Calculated properties

Task: estimate the PBEsol ΔSCF on r²SCAN+rVV10 geometries result for a Ta atom (bonded to 5 N, and to N of the surface) of intact adsorbed Ta(NMe2)5 on clean, distorted cubic TaN(100) surface (surface concentration Γ = 0.65 nm⁻²) (remark: not checked against measurements; the thin slab distorts; the surface is metastable, as it has a lower form; partly dissociated, with a bond stretched by over 18%; the slab is probably too thin, so it may be 0.4 eV off; less sure for a transition metal in a compound).
Answer: core-level Ta 4f7/2 binding-energy shift (relative to Ta bonded to 5 N in gaseous Ta(NMe2)5, after adding the adsorbate-free surface's work function) -1.25 eV